Computed values

With rev-vdW-DF2, we obtain for Rh(CH₂CHCH₂)₂/Rh(111) a shortest bond from adsorbate Rh to surface Rh of 2.44 angstrom, a smallest bond length between C of the adsorbate and Rh of the surface of 2.10 angstrom, a max. Rh-C bond length (adsorbate) of 2.20 angstrom and a longest C–C bond in the adsorbed species of 1.47 angstrom.